NbVO₄ in Cmm2 / r2SCAN+U / energy above hull 34 meV/atom / density 5.17 g/cm³